| formula | symmetry | functional | net magnetization [μB per atom] |
|---|---|---|---|
| Co2SrO3 | Cmmm | r2SCAN+rVV10 | 0.42 |